First-principles data

With DFT-HSE06, we obtain for B on Ga's site next to B on Ga's site in wurtzite GaN (P63mc) (in its lowest form at each charge) (remark: not checked against measurements) a relaxation volume (charge +1, Fermi level at the valence band top) of -19.0 Å³, a relaxation volume (charge +1, Fermi level at the conduction band bottom) of -12.9 Å³, a slope of the formation energy with tensile biaxial strain in the (001) plane (charge +1, Fermi level at the valence band top) of 279 meV/%, a slope of the formation energy with tensile strain under uniaxial stress along [100] (charge +1, Fermi level at the valence band top, minimum over orientations) of 30 meV/% and a slope of the formation energy with tensile strain under uniaxial stress along [100] (charge +1, Fermi level at the valence band top, maximum over orientations) of 168 meV/%.
Calculations on interstitial P in MgO (Fm-3m) (in the lowest form on its migration path) with DFT-r2SCAN (remark: not checked against measurements) yield a relaxation volume (charge -1, Fermi level at the valence band top) of 35.7 Å³ and a relaxation volume (charge -1, Fermi level at the conduction band bottom) of 25.9 Å³.
Calculations on the N_O–H_i complex in monoclinic HfO2 (in its lowest form at each charge) with DFT-HSE06 (remark: not checked against measurements) yield a relaxation volume (charge +2, Fermi level at the valence band top) of 3.1 Å³, a relaxation volume (charge +2, Fermi level at the conduction band bottom) of 3.2 Å³, a slope of the formation energy with tensile biaxial strain in the (001) plane (charge +2, Fermi level at the valence band top) of -24 meV/% and a slope of the formation energy with tensile strain under uniaxial stress along [100] (charge +2, Fermi level at the valence band top) of 28 meV/%.
Calculations on interstitial O in Nb (Im-3m) (in the lowest form on its migration path) with DFT-r2SCAN (remark: the same calculation in PBEsol missed its lab check) yield a relaxation volume of 7.7 Å³.
With DFT-HSE06, we obtain for the H_i–H_i complex in zircon (ZrSiO4) (in its lowest form at each charge) (remark: the pair may not be bound; not checked against measurements) a relaxation volume (charge +2, Fermi level at the valence band top) of 4.0 Å³, a relaxation volume (charge +2, Fermi level at the conduction band bottom) of 12.8 Å³, a slope of the formation energy with tensile biaxial strain in the (001) plane (charge +2, Fermi level at the valence band top) of -64 meV/%, a slope of the formation energy with tensile strain under uniaxial stress along [100] (charge +2, Fermi level at the valence band top, minimum over orientations) of -36 meV/% and a slope of the formation energy with tensile strain under uniaxial stress along [100] (charge +2, Fermi level at the valence band top, maximum over orientations) of -25 meV/%.
Calculations on the Zn_Ga–Zn_Ga complex in InGaZnO4 (P2/m, No. 10) (with its cations ordered, in its lowest form at each charge) with DD-r2SCAN (remark: not checked against measurements) yield a relaxation volume (charge 0) of 8.0 Å³.
With DFT-r2SCAN, we obtain for interstitial Ge in HfZrO4 (Pc) (an ordered alloy, in the lowest form on its migration path) (remark: a rival form or path lies close; not checked against measurements) a relaxation volume (charge 0) of 15.6 Å³.
With DFT-r2SCAN, we obtain for H at a vacancy trap on the Ti sublattice of Ti2CN (I41/amd, No. 141) (H next to 1 C) (remark: rough, from a coarse k-mesh) a relaxation volume of -0.9 Å³.
With DFT-r2SCAN, we obtain for a Co_Al center in CuAl (C2/m, No. 12) (the 2d Al site, cell with β = 125°) (remark: it's magnetic in only some functionals) a relaxation volume (240-site supercell) of -3.0 Å³, a distance from the defect atom to the nearest Cu atom of 2.39 Å, a Bader charge of the Co defect atom of -0.47 e and a local magnetic moment of the Co defect atom along the cell's of 1.51 μB.
With DD-r2SCAN, we obtain for B on C's site next to interstitial O in 4H-SiC (P63mc) (in its lowest form at each charge) (remark: not checked against measurements) a relaxation volume (charge +2, Fermi level at the valence band top) of 11.6 Å³, a relaxation volume (charge +2, Fermi level at the conduction band bottom) of 12.6 Å³, a slope of the formation energy with tensile biaxial strain in the (001) plane (charge +2, Fermi level at the valence band top) of -418 meV/%, a slope of the formation energy with tensile strain under uniaxial stress along [100] (charge +2, Fermi level at the valence band top, minimum over orientations) of -196 meV/% and a slope of the formation energy with tensile strain under uniaxial stress along [100] (charge +2, Fermi level at the valence band top, maximum over orientations) of -108 meV/%.
Calculations on the N_O–H_i complex in anatase TiO2 (I41/amd, No. 141) (in its lowest form at each charge) with DFT-HSE06 (remark: not checked against measurements) yield a relaxation volume (charge 0) of 2.4 Å³, a slope of the formation energy with tensile biaxial strain in the (001) plane (charge 0) of -38 meV/%, a slope of the formation energy with tensile strain under uniaxial stress along [100] (charge 0, minimum over orientations) of -33 meV/% and a slope of the formation energy with tensile strain under uniaxial stress along [100] (charge 0, maximum over orientations) of 3 meV/%.
Calculations on a P_i center in TiSi (Pnma, No. 62) with DFT-r2SCAN yield a relaxation volume (192-site supercell) of 17.0 Å³, a distance from the defect atom to the nearest Ti atom of 2.27 Å and a Bader charge of the P defect atom of -1.63 e.
Calculations on an Os_Si center in OsSi (Pm-3m, No. 221) with DFT-r2SCAN yield a relaxation volume (108-site supercell) of 5.6 Å³, a Bader charge of the antisite Os atom of 0.04 e and a magnetic moment of the antisite Os atom of 0.79 μB.
With DFT-r2SCAN, we obtain for As on Si's site next to a vacancy of Si in NiSi2 (Fm-3m) (in the lowest form on its migration path) (remark: not checked against measurements) a relaxation volume of -5.3 Å³.
With RPBE, we obtain for a Ni_Al center in L12 Al3Sc (remark: not checked against measurements) a relaxation volume of -5.7 Å³, a slope of the formation energy with tensile biaxial strain in the (001) plane (minimum over orientations) of 29 meV/%, a slope of the formation energy with tensile biaxial strain in the (001) plane (maximum over orientations) of 55 meV/%, a slope of the formation energy with tensile strain under uniaxial stress along [100] (minimum over orientations) of 12 meV/% and a slope of the formation energy with tensile strain under uniaxial stress along [100] (maximum over orientations) of 33 meV/%.
With DD-r2SCAN, we obtain for a Sb_Si center in zinc blende SiGe (an ordered alloy, in its lowest form at each charge) (remark: not checked against measurements) a relaxation volume (charge +1, Fermi level at the valence band top) of 13.6 Å³, a relaxation volume (charge +1, Fermi level at the conduction band bottom) of 11.0 Å³, a slope of the formation energy with tensile biaxial strain in the (001) plane (charge +1, Fermi level at the valence band top) of -96 meV/% and a slope of the formation energy with tensile strain under uniaxial stress along [110] (charge +1, Fermi level at the valence band top) of -46 meV/%.
Calculations on a C_i center in β-Si3N4 (in the lowest form on its migration path) with DFT-HSE06 (remark: not checked against measurements) yield a relaxation volume (charge -2, Fermi level at the valence band top) of 9.0 Å³ and a relaxation volume (charge -2, Fermi level at the conduction band bottom) of 4.6 Å³.
Calculations on vanadium (V, which isn't a vacancy) on Si's site in diamond cubic Si (Fd-3m) (in its lowest form at each charge) with DFT-HSE06 (remark: the spin is unsure) yield a relaxation volume (charge 0) of 6.0 Å³, a slope of the formation energy with tensile biaxial strain in the (001) plane (charge 0, minimum over orientations) of -62 meV/%, a slope of the formation energy with tensile biaxial strain in the (001) plane (charge 0, maximum over orientations) of -16 meV/%, a slope of the formation energy with tensile strain under uniaxial stress along [110] (charge 0, minimum over orientations) of -29 meV/% and a slope of the formation energy with tensile strain under uniaxial stress along [110] (charge 0, maximum over orientations) of -7 meV/%.
With DFT-r2SCAN, we obtain for Cl substituting for Si in an off-center position in ScSi (Cmcm, No. 63) a relaxation volume (192-site supercell) of 6.8 Å³, a distance from the defect atom to the nearest Sc atom of 2.34 Å, a displacement of the Cl defect atom from the center of its site of 0.74 Å and a Bader charge of the Cl defect atom of -1.00 e.
With DFT-r2SCAN, we obtain for a Lu_Al center in Al3Lu (Pm-3m, No. 221) a relaxation volume (216-site supercell) of 17.6 Å³, a distance from the defect atom to the nearest Al atom of 2.99 Å and a Bader charge of the Lu defect atom of 1.04 e.
Calculations on a P_i center in cubic InP (F-43m, No. 216) (in its lowest form at each charge) with DFT-HSE06 yield a relaxation volume (charge -1, Fermi level at the valence band top) of 23.0 Å³, a relaxation volume (charge -1, Fermi level at the conduction band bottom) of 8.8 Å³, a slope of the formation energy with tensile biaxial strain in the (001) plane (charge -1, Fermi level at the valence band top, minimum over orientations) of -161 meV/%, a slope of the formation energy with tensile biaxial strain in the (001) plane (charge -1, Fermi level at the valence band top, maximum over orientations) of -22 meV/%, a slope of the formation energy with tensile strain under uniaxial stress along [110] (charge -1, Fermi level at the valence band top, minimum over orientations) of -80 meV/% and a slope of the formation energy with tensile strain under uniaxial stress along [110] (charge -1, Fermi level at the valence band top, maximum over orientations) of -11 meV/%.
Calculations on the Si_Ga–V_Ga complex in CuAu-type InGaAs2 (an ordered alloy, in its lowest form at each charge) with DFT-HSE06 (remark: not checked against measurements) yield a relaxation volume (charge -1, Fermi level at the valence band top) of -16.2 Å³, a relaxation volume (charge -1, Fermi level at the conduction band bottom) of -32.9 Å³, a slope of the formation energy with tensile biaxial strain in the (001) plane (charge -1, Fermi level at the valence band top) of 45 meV/%, a slope of the formation energy with tensile strain under uniaxial stress along [100] of the tetragonal cell (charge -1, Fermi level at the valence band top, minimum over orientations) of 17 meV/% and a slope of the formation energy with tensile strain under uniaxial stress along [100] of the tetragonal cell (charge -1, Fermi level at the valence band top, maximum over orientations) of 28 meV/%.
With DFT-r2SCAN, we obtain for a V_Pd center in PdAl (P213, No. 198) a relaxation volume (216-site supercell) of -4.1 Å³ and a distance from the vacant site to the nearest Al atom of 2.46 Å.
With DFT-r2SCAN, we obtain for interstitial O in bixbyite In2O3 (Ia-3) (in its lowest form at each charge) (remark: not checked against measurements) a relaxation volume (charge +2, Fermi level at the valence band top) of 11.6 Å³, a relaxation volume (charge +2, Fermi level at the conduction band bottom) of 22.4 Å³, a slope of the formation energy with tensile biaxial strain in the (001) plane (charge +2, Fermi level at the valence band top, minimum over orientations) of -193 meV/%, a slope of the formation energy with tensile biaxial strain in the (001) plane (charge +2, Fermi level at the valence band top, maximum over orientations) of -49 meV/%, a slope of the formation energy with tensile strain under uniaxial stress along [110] (charge +2, Fermi level at the valence band top, minimum over orientations) of -77 meV/% and a slope of the formation energy with tensile strain under uniaxial stress along [110] (charge +2, Fermi level at the valence band top, maximum over orientations) of 6 meV/%.
Calculations on O substituting for Si in an off-center position in CaSi2 (R-3m, No. 166) (the 6c Si site whose nearest neighbor is Si at 2.43 Å) with DFT-r2SCAN yield a relaxation volume (192-site supercell) of 1.0 Å³, a distance from the defect atom to the nearest Si atom of 1.74 Å, a displacement of the O defect atom from the center of its site of 1.13 Å and a Bader charge of the O defect atom of -1.61 e.
With DD-r2SCAN, we obtain for an As_N center in w-AlN (in its lowest form at each charge) (remark: the spin is unsure; not checked against measurements) a relaxation volume (charge +2, Fermi level at the valence band top) of 15.8 Å³, a relaxation volume (charge +2, Fermi level at the conduction band bottom) of 29.8 Å³, a slope of the formation energy with tensile biaxial strain in the (001) plane (charge +2, Fermi level at the valence band top) of -197 meV/%, a slope of the formation energy with tensile strain under uniaxial stress along [100] (charge +2, Fermi level at the valence band top, minimum over orientations) of -95 meV/% and a slope of the formation energy with tensile strain under uniaxial stress along [100] (charge +2, Fermi level at the valence band top, maximum over orientations) of -20 meV/%.
Calculations on the H_i–O_i complex in hexagonal La2O3 (in its lowest form at each charge) with DFT-HSE06 (remark: not checked against measurements) yield a relaxation volume (charge -1, Fermi level at the valence band top) of 25.3 Å³, a relaxation volume (charge -1, Fermi level at the conduction band bottom) of 24.5 Å³, a slope of the formation energy with tensile biaxial strain in the (001) plane (charge -1, Fermi level at the valence band top) of -126 meV/%, a slope of the formation energy with tensile strain under uniaxial stress along [100] (charge -1, Fermi level at the valence band top, minimum over orientations) of -46 meV/% and a slope of the formation energy with tensile strain under uniaxial stress along [100] (charge -1, Fermi level at the valence band top, maximum over orientations) of 29 meV/%.
With DFT-r2SCAN, we obtain for an Al_Mo center in Al8Mo3 (C2/m, No. 12) (site of multiplicity 4 and symmetry m, cell with β = 101°) a relaxation volume (99-site supercell) of 3.5 Å³.
With DFT-r2SCAN, we obtain for an Al_i center in Al5W (P6322, No. 182) (remark: a host atom left its site as it relaxed; may depend on the cell's size; another form has nearly the same energy) a relaxation volume (216-site supercell) of 22.6 Å³ and a distance from the defect atom to the nearest Al atom of 2.36 Å.
With DFT-HSE06, we obtain for a Pd_Ga center in monoclinic Ga2O3 (in its lowest form at each charge) (remark: not checked against measurements) a relaxation volume (charge 0) of 4.3 Å³.
Calculations on the As_Ga–V_Ga complex in zinc blende GaAs (F-43m, No. 216) (in its lowest form at each charge) with DFT-HSE06 yield a relaxation volume (charge -1, Fermi level at the valence band top) of -14.9 Å³, a relaxation volume (charge -1, Fermi level at the conduction band bottom) of -33.6 Å³, a slope of the formation energy with tensile biaxial strain in the (001) plane (charge -1, Fermi level at the valence band top, minimum over orientations) of 76 meV/%, a slope of the formation energy with tensile biaxial strain in the (001) plane (charge -1, Fermi level at the valence band top, maximum over orientations) of 77 meV/%, a slope of the formation energy with tensile strain under uniaxial stress along [110] (charge -1, Fermi level at the valence band top, minimum over orientations) of 31 meV/% and a slope of the formation energy with tensile strain under uniaxial stress along [110] (charge -1, Fermi level at the valence band top, maximum over orientations) of 45 meV/%.
Calculations on H at a vacancy trap on the Zr sublattice of ZrC (Fm-3m, No. 225) (H next to 5 Zr, host C displaced off the lattice sites) with DFT-r2SCAN (remark: rough, from a coarse k-mesh) yield a relaxation volume of 2.8 Å³.